1. unsupported (001) nanosheet comprising 6 cationic layers of m-ZrO₂ (P21/c), with 1 H2O taken up on each face per 27 Å² cell: PBEsol on r²SCAN+rVV10 geometries (remark: the same calculation in r2SCAN+rVV10 missed its lab check) surface energy (mean of both faces, relative to the crystal and free H2O at 0 K) 0.38 J/m2, energy change from the bare film (per H2O taken up, negative if favorable) -1.958 eV